Relaxed structures from a DFT study of the etch step *Ga + *NH + HF(g) + H2O(g) → *Ga-F + *NH-H + H2O(g) (HF splitting its H-F bond over Ga and NH, with H2O as the proton's relay) on GaN(10-10), with one OH on each top Ga and one H on each top N

They can include metastable forms, forms that only their symmetry keeps from distorting, and reference structures, such as a clean host or a free molecule. Many lattices were held, and may come from another functional. Learned potentials proposed many of the starting structures, and made any amorphous part.

A slab (1 F, 48 Ga, 27 H, 48 N and 13 O atoms), relaxed in r2SCAN+rVV10 with the first 66 atoms held:
137
Lattice="10.8451 0 0 -4.9375 9.0948 0 0 0 27.5" pbc="T T F"
H 3.904 1.335 6
H 6.695 2.85 6.001
H -1.358 4.366 6.001
H 1.434 5.881 6
H 4.227 7.397 6
H -3.826 8.913 6
O 1.875 0.175 6.474
O 4.667 1.692 6.474
O 7.458 3.207 6.474
O -0.595 4.723 6.474
O 2.197 6.238 6.474
O 4.99 7.754 6.474
H 8.355 1.286 7.27
H 0.302 2.801 7.27
H 3.094 4.317 7.27
H 5.886 5.833 7.27
H -2.167 7.349 7.27
H 0.626 8.865 7.27
Ga 1.416 0.73 8.147
Ga 4.208 2.245 8.147
Ga 7 3.761 8.147
Ga -1.053 5.277 8.147
Ga 1.739 6.793 8.147
Ga 4.531 8.308 8.147
N 8.535 0.926 8.213
N 0.482 2.442 8.213
N 3.275 3.957 8.213
N 6.067 5.473 8.213
N -1.986 6.989 8.213
N 0.806 8.505 8.213
Ga 6.812 0.773 9.089
N 3.098 0.956 9.089
Ga -1.241 2.288 9.089
N 5.89 2.471 9.089
Ga 1.551 3.804 9.089
N -2.163 3.987 9.089
Ga 4.343 5.32 9.089
N 0.629 5.503 9.089
Ga -3.71 6.836 9.089
N 3.421 7.019 9.089
Ga -0.918 8.352 9.089
N -4.632 8.535 9.089
Ga 0.002 0.001 10.917
N 7.124 0.199 10.915
Ga 2.794 1.516 10.917
N -0.929 1.715 10.915
Ga 5.586 3.032 10.918
N 1.863 3.231 10.915
Ga -2.467 4.548 10.918
N 4.656 4.747 10.915
Ga 0.325 6.064 10.917
N -3.397 6.262 10.915
Ga 3.117 7.58 10.917
N -0.605 7.778 10.915
Ga 5.424 0.001 11.837
N 1.702 0.199 11.839
Ga 8.216 1.518 11.838
N 4.494 1.715 11.839
Ga 0.163 3.033 11.837
N 7.285 3.231 11.841
Ga 2.955 4.549 11.837
N -0.767 4.746 11.839
Ga 5.747 6.064 11.838
N 2.025 6.262 11.839
Ga -2.306 7.58 11.837
N 4.817 7.778 11.839
Ga 1.395 0.755 13.676
N 8.53 0.96 13.675
Ga 4.189 2.278 13.672
N 0.46 2.467 13.675
Ga 6.985 3.788 13.678
N 3.261 3.989 13.664
Ga -1.072 5.303 13.676
N 6.061 5.508 13.677
Ga 1.723 6.826 13.672
N -2.009 7.015 13.677
Ga 4.518 8.337 13.677
N 0.794 8.536 13.663
Ga 6.824 0.759 14.586
N 3.099 0.954 14.592
Ga -1.233 2.273 14.621
N 5.889 2.471 14.594
Ga 1.56 3.789 14.582
N -2.163 3.99 14.613
Ga 4.354 5.307 14.586
N 0.631 5.504 14.592
Ga -3.701 6.818 14.622
N 3.424 7.02 14.595
Ga -0.906 8.337 14.578
N -4.631 8.534 14.618
Ga 10.834 0.015 16.447
N 7.132 0.195 16.401
Ga 2.79 1.536 16.416
Ga 5.579 3.053 16.422
N 1.871 3.23 16.4
Ga -2.469 4.551 16.448
N 4.66 4.751 16.405
Ga 0.326 6.081 16.418
Ga 3.118 7.595 16.424
N -0.597 7.781 16.4
N -0.929 1.715 16.473
N -3.39 6.262 16.484
N 1.72 0.181 17.313
N 4.514 1.682 17.294
N 7.293 3.196 17.299
Ga 2.979 4.514 17.346
N -0.735 4.722 17.296
N 2.05 6.23 17.295
Ga -2.27 7.582 17.347
N 4.834 7.748 17.327
Ga 0.517 9.071 17.339
Ga 8.21 1.483 17.403
Ga 0.202 3.01 17.378
Ga 5.744 6.021 17.404
H 4.312 2.029 18.24
H 1.849 6.57 18.243
H 1.544 0.532 18.262
H 7.116 3.52 18.256
H -0.915 5.016 18.26
H 4.611 8.098 18.268
O 8.24 0.653 19.031
O 3.192 3.814 19.02
O 5.761 5.231 19.042
O 0.682 8.348 19.016
O 0.644 2.489 19.081
O -1.784 7.131 19.08
H 1.489 2.901 19.344
H -0.933 7.548 19.337
H 3.955 4.238 19.448
H 1.437 8.763 19.466
H 8.476 1.321 19.696
H 6.444 5.494 19.682
O 9.009 3.194 19.843
H -0.867 3.052 19.904
H -2.359 6.326 19.981
H -2.074 4 20.333
F -2.837 5.645 20.595

A slab (1 F, 48 Ga, 27 H, 48 N and 13 O atoms), relaxed in r2SCAN+rVV10 with the first 66 atoms held:
137
Lattice="10.8451 0 0 -4.9375 9.0948 0 0 0 27.5" pbc="T T F"
H 3.904 1.335 6
H 6.695 2.85 6.001
H -1.358 4.366 6.001
H 1.434 5.881 6
H 4.227 7.397 6
H -3.826 8.913 6
O 1.875 0.175 6.474
O 4.667 1.692 6.474
O 7.458 3.207 6.474
O -0.595 4.723 6.474
O 2.197 6.238 6.474
O 4.99 7.754 6.474
H 8.355 1.286 7.27
H 0.302 2.801 7.27
H 3.094 4.317 7.27
H 5.886 5.833 7.27
H -2.167 7.349 7.27
H 0.626 8.865 7.27
Ga 1.416 0.73 8.147
Ga 4.208 2.245 8.147
Ga 7 3.761 8.147
Ga -1.053 5.277 8.147
Ga 1.739 6.793 8.147
Ga 4.531 8.308 8.147
N 8.535 0.926 8.213
N 0.482 2.442 8.213
N 3.275 3.957 8.213
N 6.067 5.473 8.213
N -1.986 6.989 8.213
N 0.806 8.505 8.213
Ga 6.812 0.773 9.089
N 3.098 0.956 9.089
Ga -1.241 2.288 9.089
N 5.89 2.471 9.089
Ga 1.551 3.804 9.089
N -2.163 3.987 9.089
Ga 4.343 5.32 9.089
N 0.629 5.503 9.089
Ga -3.71 6.836 9.089
N 3.421 7.019 9.089
Ga -0.918 8.352 9.089
N -4.632 8.535 9.089
Ga 0.002 0.001 10.917
N 7.124 0.199 10.915
Ga 2.794 1.516 10.917
N -0.929 1.715 10.915
Ga 5.586 3.032 10.918
N 1.863 3.231 10.915
Ga -2.467 4.548 10.918
N 4.656 4.747 10.915
Ga 0.325 6.064 10.917
N -3.397 6.262 10.915
Ga 3.117 7.58 10.917
N -0.605 7.778 10.915
Ga 5.424 0.001 11.837
N 1.702 0.199 11.839
Ga 8.216 1.518 11.838
N 4.494 1.715 11.839
Ga 0.163 3.033 11.837
N 7.285 3.231 11.841
Ga 2.955 4.549 11.837
N -0.767 4.746 11.839
Ga 5.747 6.064 11.838
N 2.025 6.262 11.839
Ga -2.306 7.58 11.837
N 4.817 7.778 11.839
Ga 1.397 0.754 13.676
N 8.529 0.959 13.674
Ga 4.193 2.278 13.672
N 0.46 2.467 13.675
Ga 6.988 3.788 13.68
N 3.263 3.988 13.661
Ga -1.072 5.3 13.678
N 6.062 5.506 13.677
Ga 1.722 6.824 13.673
N -2.008 7.013 13.677
Ga 4.517 8.335 13.676
N 0.793 8.534 13.662
Ga 6.822 0.758 14.584
N 3.103 0.951 14.588
Ga -1.234 2.273 14.62
N 5.892 2.472 14.6
Ga 1.562 3.79 14.577
N -2.164 3.99 14.619
Ga 4.355 5.305 14.586
N 0.63 5.503 14.597
Ga -3.7 6.815 14.622
N 3.424 7.017 14.593
Ga -0.904 8.333 14.578
N -4.629 8.531 14.613
Ga 10.831 0.014 16.439
N 7.124 0.187 16.396
Ga 2.798 1.542 16.408
Ga 5.588 3.052 16.431
N 1.88 3.234 16.392
N 4.666 4.75 16.404
Ga 0.329 6.068 16.428
Ga 3.118 7.592 16.422
N -0.597 7.771 16.404
N 9.911 1.711 16.468
Ga -2.463 4.549 16.461
N -3.385 6.261 16.491
N 1.718 0.192 17.293
N 4.519 1.68 17.296
N 7.306 3.192 17.319
Ga 2.986 4.513 17.346
N -0.727 4.706 17.308
N 2.054 6.227 17.299
Ga -2.278 7.603 17.328
N 4.832 7.75 17.316
Ga 0.516 9.065 17.343
Ga 8.207 1.459 17.404
Ga 0.215 2.997 17.365
Ga 5.744 6.026 17.407
H 1.545 0.539 18.245
H 4.31 2.026 18.241
H 1.858 6.563 18.248
H 7.13 3.523 18.274
H -0.939 4.951 18.281
H 4.61 8.096 18.26
O 8.211 0.642 19.024
O 0.678 2.438 19.048
O 3.2 3.805 19.016
O 0.638 8.326 19.019
O 5.721 5.326 19.082
O -1.863 7.302 19.137
H 1.5 2.88 19.333
H -0.951 7.619 19.359
H 3.941 4.247 19.464
H 6.58 5.346 19.536
H -2.109 6.222 19.492
H 1.377 8.736 19.499
F -2.435 5.108 19.648
H 8.531 1.279 19.708
H -0.691 2.596 20.16
H -1.908 3.523 20.415
O 9.248 2.612 20.537

A slab (1 F, 48 Ga, 27 H, 48 N and 13 O atoms), relaxed in r2SCAN+rVV10 with the first 66 atoms held:
137
Lattice="10.8451 0 0 -4.9375 9.0948 0 0 0 27.5" pbc="T T F"
H 3.904 1.335 6
H 6.695 2.85 6.001
H -1.358 4.366 6.001
H 1.434 5.881 6
H 4.227 7.397 6
H -3.826 8.913 6
O 1.875 0.175 6.474
O 4.667 1.692 6.474
O 7.458 3.207 6.474
O -0.595 4.723 6.474
O 2.197 6.238 6.474
O 4.99 7.754 6.474
H 8.355 1.286 7.27
H 0.302 2.801 7.27
H 3.094 4.317 7.27
H 5.886 5.833 7.27
H -2.167 7.349 7.27
H 0.626 8.865 7.27
Ga 1.416 0.73 8.147
Ga 4.208 2.245 8.147
Ga 7 3.761 8.147
Ga -1.053 5.277 8.147
Ga 1.739 6.793 8.147
Ga 4.531 8.308 8.147
N 8.535 0.926 8.213
N 0.482 2.442 8.213
N 3.275 3.957 8.213
N 6.067 5.473 8.213
N -1.986 6.989 8.213
N 0.806 8.505 8.213
Ga 6.812 0.773 9.089
N 3.098 0.956 9.089
Ga -1.241 2.288 9.089
N 5.89 2.471 9.089
Ga 1.551 3.804 9.089
N -2.163 3.987 9.089
Ga 4.343 5.32 9.089
N 0.629 5.503 9.089
Ga -3.71 6.836 9.089
N 3.421 7.019 9.089
Ga -0.918 8.352 9.089
N -4.632 8.535 9.089
Ga 0.002 0.001 10.917
N 7.124 0.199 10.915
Ga 2.794 1.516 10.917
N -0.929 1.715 10.915
Ga 5.586 3.032 10.918
N 1.863 3.231 10.915
Ga -2.467 4.548 10.918
N 4.656 4.747 10.915
Ga 0.325 6.064 10.917
N -3.397 6.262 10.915
Ga 3.117 7.58 10.917
N -0.605 7.778 10.915
Ga 5.424 0.001 11.837
N 1.702 0.199 11.839
Ga 8.216 1.518 11.838
N 4.494 1.715 11.839
Ga 0.163 3.033 11.837
N 7.285 3.231 11.841
Ga 2.955 4.549 11.837
N -0.767 4.746 11.839
Ga 5.747 6.064 11.838
N 2.025 6.262 11.839
Ga -2.306 7.58 11.837
N 4.817 7.778 11.839
Ga 1.4 0.756 13.677
N 8.527 0.96 13.67
Ga 4.19 2.273 13.677
N 0.468 2.47 13.672
Ga 6.984 3.788 13.676
N 3.262 3.986 13.665
Ga -1.07 5.303 13.677
N 6.054 5.502 13.666
Ga 1.721 6.823 13.676
N -1.999 7.02 13.676
Ga 4.514 8.337 13.674
N 0.788 8.533 13.674
Ga 6.823 0.761 14.584
N 3.102 0.948 14.602
Ga -1.23 2.276 14.603
N 5.89 2.474 14.6
Ga 1.565 3.788 14.587
N -2.161 3.987 14.604
Ga 4.354 5.302 14.587
N 0.63 5.504 14.606
Ga 7.138 6.823 14.588
N 3.424 7.016 14.594
Ga -0.905 8.331 14.608
N -4.634 8.538 14.605
Ga 10.834 0.016 16.436
N 7.135 0.198 16.395
Ga 2.802 1.52 16.432
N -0.921 1.72 16.447
Ga 5.583 3.049 16.433
N 1.883 3.224 16.406
Ga -2.473 4.561 16.433
N 4.661 4.747 16.413
Ga 0.326 6.07 16.44
N 7.443 6.259 16.414
Ga 3.114 7.595 16.419
N -0.602 7.77 16.467
N 1.71 0.169 17.307
N 4.524 1.683 17.302
N 7.306 3.202 17.306
N -0.747 4.714 17.309
N 2.052 6.231 17.303
Ga -2.31 7.564 17.345
N 4.832 7.749 17.312
Ga 8.221 1.488 17.366
Ga 0.208 3.009 17.356
Ga 2.982 4.517 17.354
Ga 5.759 6.032 17.366
Ga 0.526 9.073 17.378
H 1.865 6.585 18.249
H 1.583 0.512 18.266
H 4.297 1.991 18.255
H 7.131 3.538 18.26
H -0.947 4.992 18.275
H 4.631 8.094 18.258
O 8.376 0.733 19.026
O 3.172 3.829 19.034
O 5.915 5.318 19.042
F -2.277 6.767 18.987
O 0.994 8.481 19.05
O 0.6 2.485 19.074
H 1.838 8.922 19.289
H 1.461 2.85 19.352
H 3.905 4.243 19.512
H 6.659 5.715 19.512
H 8.599 1.427 19.672
O 3.472 0.171 19.77
H -0.515 9.01 19.781
H -0.761 2.992 19.911
H -1.905 8.446 20.029
O -1.716 3.224 20.066
H -1.763 3.648 20.928

A slab (1 F, 48 Ga, 27 H, 48 N and 13 O atoms), relaxed in r2SCAN+rVV10 with the first 66 atoms held:
137
Lattice="10.8451 0 0 -4.9375 9.0948 0 0 0 27.5" pbc="T T F"
H 3.904 1.335 6
H 6.695 2.85 6.001
H -1.358 4.366 6.001
H 1.434 5.881 6
H 4.227 7.397 6
H -3.826 8.913 6
O 1.875 0.175 6.474
O 4.667 1.692 6.474
O 7.458 3.207 6.474
O -0.595 4.723 6.474
O 2.197 6.238 6.474
O 4.99 7.754 6.474
H 8.355 1.286 7.27
H 0.302 2.801 7.27
H 3.094 4.317 7.27
H 5.886 5.833 7.27
H -2.167 7.349 7.27
H 0.626 8.865 7.27
Ga 1.416 0.73 8.147
Ga 4.208 2.245 8.147
Ga 7 3.761 8.147
Ga -1.053 5.277 8.147
Ga 1.739 6.793 8.147
Ga 4.531 8.308 8.147
N 8.535 0.926 8.213
N 0.482 2.442 8.213
N 3.275 3.957 8.213
N 6.067 5.473 8.213
N -1.986 6.989 8.213
N 0.806 8.505 8.213
Ga 6.812 0.773 9.089
N 3.098 0.956 9.089
Ga -1.241 2.288 9.089
N 5.89 2.471 9.089
Ga 1.551 3.804 9.089
N -2.163 3.987 9.089
Ga 4.343 5.32 9.089
N 0.629 5.503 9.089
Ga -3.71 6.836 9.089
N 3.421 7.019 9.089
Ga -0.918 8.352 9.089
N -4.632 8.535 9.089
Ga 0.002 0.001 10.917
N 7.124 0.199 10.915
Ga 2.794 1.516 10.917
N -0.929 1.715 10.915
Ga 5.586 3.032 10.918
N 1.863 3.231 10.915
Ga -2.467 4.548 10.918
N 4.656 4.747 10.915
Ga 0.325 6.064 10.917
N -3.397 6.262 10.915
Ga 3.117 7.58 10.917
N -0.605 7.778 10.915
Ga 5.424 0.001 11.837
N 1.702 0.199 11.839
Ga 8.216 1.518 11.838
N 4.494 1.715 11.839
Ga 0.163 3.033 11.837
N 7.285 3.231 11.841
Ga 2.955 4.549 11.837
N -0.767 4.746 11.839
Ga 5.747 6.064 11.838
N 2.025 6.262 11.839
Ga -2.306 7.58 11.837
N 4.817 7.778 11.839
Ga 1.398 0.756 13.676
N 8.521 0.956 13.665
Ga 4.189 2.279 13.675
N 0.468 2.473 13.672
Ga 6.983 3.791 13.677
N 3.256 3.989 13.671
Ga -1.07 5.305 13.677
N 6.059 5.508 13.675
Ga 1.72 6.824 13.674
N -2.005 7.018 13.678
Ga 4.516 8.336 13.674
N 0.791 8.536 13.667
Ga 6.822 0.76 14.587
N 3.099 0.959 14.602
Ga -1.239 2.28 14.585
N 5.891 2.473 14.601
Ga 1.558 3.79 14.601
N -2.168 3.997 14.609
Ga 4.353 5.311 14.585
N 0.63 5.505 14.601
Ga -3.698 6.817 14.616
N 3.42 7.023 14.595
Ga -0.906 8.338 14.586
N -4.627 8.529 14.602
Ga 10.831 0.019 16.423
N 7.122 0.199 16.413
Ga 2.786 1.542 16.427
N 9.908 1.708 16.398
Ga 5.583 3.058 16.429
N 1.863 3.232 16.443
N 4.665 4.755 16.402
Ga 0.325 6.074 16.434
Ga 3.112 7.599 16.425
N -0.596 7.782 16.415
Ga -2.464 4.557 16.452
N -3.386 6.267 16.481
N 1.708 0.19 17.304
N 4.51 1.695 17.307
N 7.304 3.197 17.31
N -0.736 4.712 17.298
N 2.049 6.237 17.296
Ga -2.279 7.598 17.347
N 4.832 7.755 17.302
Ga 8.235 1.481 17.362
Ga 0.16 2.986 17.37
Ga 2.986 4.528 17.354
Ga 5.748 6.04 17.392
Ga 0.508 9.08 17.351
H 4.622 8.103 18.246
H 1.511 0.531 18.254
H 4.316 2.036 18.256
H 7.155 3.512 18.274
H -0.886 4.959 18.281
H 1.84 6.537 18.255
O 8.403 0.758 19.029
O 0.24 2.202 19.015
O 0.678 8.389 19.042
O 3.36 3.971 19.065
O 5.735 5.394 19.095
O -1.872 7.221 19.123
H 4.199 4.403 19.333
H -0.984 7.558 19.366
H 9.147 1.189 19.478
H 6.604 5.33 19.526
H -2.17 6.019 19.536
H 1.4 8.814 19.527
H 0.459 2.885 19.671
F -2.476 5.025 19.715
H 1.968 4.508 19.871
O 1.011 4.751 19.977
H 0.919 5.182 20.832

A slab (1 F, 48 Ga, 27 H, 48 N and 13 O atoms), relaxed in r2SCAN+rVV10 with the first 66 atoms held:
137
Lattice="10.8451 0 0 -4.9375 9.0948 0 0 0 27.5" pbc="T T F"
H 3.904 1.335 6
H 6.695 2.85 6.001
H -1.358 4.366 6.001
H 1.434 5.881 6
H 4.227 7.397 6
H -3.826 8.913 6
O 1.875 0.175 6.474
O 4.667 1.692 6.474
O 7.458 3.207 6.474
O -0.595 4.723 6.474
O 2.197 6.238 6.474
O 4.99 7.754 6.474
H 8.355 1.286 7.27
H 0.302 2.801 7.27
H 3.094 4.317 7.27
H 5.886 5.833 7.27
H -2.167 7.349 7.27
H 0.626 8.865 7.27
Ga 1.416 0.73 8.147
Ga 4.208 2.245 8.147
Ga 7 3.761 8.147
Ga -1.053 5.277 8.147
Ga 1.739 6.793 8.147
Ga 4.531 8.308 8.147
N 8.535 0.926 8.213
N 0.482 2.442 8.213
N 3.275 3.957 8.213
N 6.067 5.473 8.213
N -1.986 6.989 8.213
N 0.806 8.505 8.213
Ga 6.812 0.773 9.089
N 3.098 0.956 9.089
Ga -1.241 2.288 9.089
N 5.89 2.471 9.089
Ga 1.551 3.804 9.089
N -2.163 3.987 9.089
Ga 4.343 5.32 9.089
N 0.629 5.503 9.089
Ga -3.71 6.836 9.089
N 3.421 7.019 9.089
Ga -0.918 8.352 9.089
N -4.632 8.535 9.089
Ga 0.002 0.001 10.917
N 7.124 0.199 10.915
Ga 2.794 1.516 10.917
N -0.929 1.715 10.915
Ga 5.586 3.032 10.918
N 1.863 3.231 10.915
Ga -2.467 4.548 10.918
N 4.656 4.747 10.915
Ga 0.325 6.064 10.917
N -3.397 6.262 10.915
Ga 3.117 7.58 10.917
N -0.605 7.778 10.915
Ga 5.424 0.001 11.837
N 1.702 0.199 11.839
Ga 8.216 1.518 11.838
N 4.494 1.715 11.839
Ga 0.163 3.033 11.837
N 7.285 3.231 11.841
Ga 2.955 4.549 11.837
N -0.767 4.746 11.839
Ga 5.747 6.064 11.838
N 2.025 6.262 11.839
Ga -2.306 7.58 11.837
N 4.817 7.778 11.839
Ga 1.399 0.757 13.676
N 8.518 0.955 13.667
Ga 4.189 2.277 13.675
N 0.47 2.472 13.674
Ga 6.979 3.79 13.676
N 3.256 3.987 13.671
Ga -1.068 5.304 13.676
N 6.055 5.507 13.673
Ga 1.721 6.823 13.675
N -2.004 7.017 13.675
Ga 4.515 8.337 13.675
N 0.791 8.535 13.669
Ga 6.82 0.757 14.592
N 3.099 0.956 14.6
Ga -1.238 2.28 14.583
N 5.89 2.471 14.603
Ga 1.562 3.787 14.609
N -2.169 3.994 14.601
Ga 4.349 5.311 14.585
N 0.633 5.501 14.597
Ga -3.7 6.818 14.608
N 3.42 7.026 14.601
Ga -0.907 8.334 14.587
N -4.629 8.53 14.602
Ga -0.008 0.02 16.424
N 7.123 0.197 16.43
Ga 2.79 1.531 16.428
N 9.902 1.706 16.4
Ga 5.565 3.062 16.426
Ga -2.467 4.56 16.438
N 4.655 4.759 16.398
Ga 0.333 6.063 16.432
Ga 3.11 7.591 16.434
N -0.595 7.771 16.413
N 1.866 3.223 16.453
N -3.391 6.263 16.465
N 1.718 0.172 17.302
Ga 8.222 1.506 17.342
N 4.512 1.69 17.308
N 7.289 3.209 17.303
N -0.74 4.699 17.275
N 2.053 6.231 17.301
Ga -2.278 7.576 17.346
N 4.831 7.765 17.31
Ga 0.172 2.984 17.377
Ga 2.982 4.518 17.386
Ga 5.746 6.04 17.376
Ga 0.497 9.073 17.356
H 1.526 0.527 18.248
H 4.305 2.053 18.248
H 7.152 3.552 18.259
H -0.87 4.964 18.256
H 1.817 6.517 18.259
H 4.661 8.067 18.275
O 0.356 2.214 19.031
O 3.457 3.918 19.046
O 0.594 8.333 19.03
O 8.535 0.914 19.061
O 5.75 5.453 19.097
O -1.901 7.122 19.111
H -0.444 1.697 19.231
H 4.277 4.387 19.31
H -1.011 7.444 19.376
H 6.626 5.342 19.503
H -2.18 5.932 19.48
F -2.487 4.91 19.631
H 1.266 8.706 19.611
H 8.255 1.532 19.745
H 1.925 4.552 19.819
O 0.979 4.805 19.779
H 0.549 3.946 19.931

A slab (1 F, 48 Ga, 25 H, 48 N and 12 O atoms), relaxed in r2SCAN+rVV10 with the first 66 atoms held:
134
Lattice="10.8451 0 0 -4.9375 9.0948 0 0 0 27.5" pbc="T T F"
H 3.904 1.335 6
H 6.695 2.85 6.001
H -1.358 4.366 6.001
H 1.434 5.881 6
H 4.227 7.397 6
H -3.826 8.913 6
O 1.875 0.175 6.474
O 4.667 1.692 6.474
O 7.458 3.207 6.474
O -0.595 4.723 6.474
O 2.197 6.238 6.474
O 4.99 7.754 6.474
H 8.355 1.286 7.27
H 0.302 2.801 7.27
H 3.094 4.317 7.27
H 5.886 5.833 7.27
H -2.167 7.349 7.27
H 0.626 8.865 7.27
Ga 1.416 0.73 8.147
Ga 4.208 2.245 8.147
Ga 7 3.761 8.147
Ga -1.053 5.277 8.147
Ga 1.739 6.793 8.147
Ga 4.531 8.308 8.147
N 8.535 0.926 8.213
N 0.482 2.442 8.213
N 3.275 3.957 8.213
N 6.067 5.473 8.213
N -1.986 6.989 8.213
N 0.806 8.505 8.213
Ga 6.812 0.773 9.089
N 3.098 0.956 9.089
Ga -1.241 2.288 9.089
N 5.89 2.471 9.089
Ga 1.551 3.804 9.089
N -2.163 3.987 9.089
Ga 4.343 5.32 9.089
N 0.629 5.503 9.089
Ga -3.71 6.836 9.089
N 3.421 7.019 9.089
Ga -0.918 8.352 9.089
N -4.632 8.535 9.089
Ga 0.002 0.001 10.917
N 7.124 0.199 10.915
Ga 2.794 1.516 10.917
N -0.929 1.715 10.915
Ga 5.586 3.032 10.918
N 1.863 3.231 10.915
Ga -2.467 4.548 10.918
N 4.656 4.747 10.915
Ga 0.325 6.064 10.917
N -3.397 6.262 10.915
Ga 3.117 7.58 10.917
N -0.605 7.778 10.915
Ga 5.424 0.001 11.837
N 1.702 0.199 11.839
Ga 8.216 1.518 11.838
N 4.494 1.715 11.839
Ga 0.163 3.033 11.837
N 7.285 3.231 11.841
Ga 2.955 4.549 11.837
N -0.767 4.746 11.839
Ga 5.747 6.064 11.838
N 2.025 6.262 11.839
Ga -2.306 7.58 11.837
N 4.817 7.778 11.839
Ga 1.401 0.757 13.676
N 8.523 0.958 13.666
Ga 4.189 2.273 13.677
N 0.472 2.472 13.668
Ga 6.983 3.79 13.675
N 3.258 3.985 13.669
Ga -1.069 5.307 13.676
N 6.051 5.502 13.667
Ga 1.72 6.823 13.676
N -1.996 7.023 13.678
Ga 4.513 8.338 13.672
N 0.787 8.534 13.677
Ga 6.824 0.762 14.588
N 3.101 0.95 14.607
Ga -1.231 2.279 14.587
N 5.89 2.474 14.599
Ga 1.562 3.786 14.598
N -2.162 3.99 14.601
Ga 4.351 5.302 14.59
N 0.629 5.504 14.608
Ga 7.138 6.824 14.585
N 3.423 7.017 14.595
Ga -0.904 8.333 14.615
N -4.634 8.537 14.597
Ga 10.833 0.018 16.425
N 7.138 0.203 16.407
Ga 2.797 1.523 16.44
N -0.922 1.721 16.412
Ga 5.579 3.049 16.429
N 1.87 3.223 16.426
Ga -2.473 4.567 16.428
N 4.655 4.745 16.416
Ga 0.329 6.069 16.441
N -3.4 6.263 16.41
Ga 3.114 7.595 16.421
N -0.594 7.773 16.478
N 1.706 0.164 17.302
Ga 8.239 1.496 17.349
N 4.522 1.687 17.307
N 7.306 3.205 17.305
N -0.748 4.714 17.315
N 2.052 6.234 17.308
N 4.835 7.748 17.303
Ga 0.187 2.995 17.371
Ga 2.977 4.513 17.373
Ga 5.759 6.032 17.361
Ga -2.307 7.566 17.35
Ga 0.53 9.083 17.39
H 4.63 8.101 18.245
H 1.555 0.512 18.256
H 4.293 2.005 18.257
H 7.097 3.547 18.25
H -0.938 5.03 18.271
H 1.868 6.588 18.255
O 8.499 0.806 19.026
O 0.363 2.298 19.048
O 3.159 3.819 19.045
O 5.926 5.31 19.032
F -2.267 6.727 18.973
O 1.031 8.521 19.067
H 1.857 8.96 19.341
H 9.229 1.253 19.481
H 1.125 2.673 19.514
H 3.879 4.246 19.53
H 6.635 5.741 19.525
O 3.473 0.123 19.726
H -0.508 8.999 19.783
H -1.889 8.406 20.032
